[HSE06] chlorine substituting for oxygen in amorphous InGaZnO4 generated with a cooling rate of 270 K/ps (remark: a learned potential made the glass; not checked against measurements): standard deviation over sites of the reaction energy of filling the O vacancy (from ½Cl2, charge 0 when empty and +1 when filled, Fermi level at the conduction band minimum) = 0.59 eV, standard deviation over sites of the reaction energy of filling the O vacancy (from ½Cl2, charge +2 when empty and +1 when filled, Fermi level at the conduction band minimum) = 1.12 eV
[HSE06] Cl-doped amorphous In-Ga-O (one Cl_O, In:Ga = 1:1) (remark: a learned potential made the glass; not checked against measurements): standard deviation over sites of the reaction energy of filling the O vacancy (from ½Cl2, charge +2 when empty and +1 when filled, Fermi level at the conduction band minimum) = 0.63 eV
[HISS] Cl on O's site in amorphous Ga-Zn oxide (Ga:Zn = 1:2) (remark: a learned potential made the glass; not checked against measurements): standard deviation over sites of the reaction energy of filling the O vacancy (from ½Cl2, charge 0 when empty and +1 when filled, Fermi level at the conduction band minimum) = 0.11 eV, standard deviation over sites of the reaction energy of filling the O vacancy (from ½Cl2, charge +2 when empty and +1 when filled, Fermi level at the conduction band minimum) = 0.40 eV